Computed values

HfZrO$_4$ (Pc), scandium substituting for hafnium paired with nitrogen substituting for oxygen, polar orthorhombic phase, Hf and Zr in alternate (001) planes, charge +2, on the O site with 2 Hf at 2.04 to 2.13 Å and 1 Zr at 2.17 Å, atom: Sc with 6 O at 2.01 to 2.25 Å and 1 N at 2.09 Å, part of the defect
functional: HSE06 ΔSCF on r2SCAN geometries
remark: such values missed their lab check, which had only other elements
Sc 2p binding energy minus that of scandium substituting for hafnium in charge state -1: -0.35 eV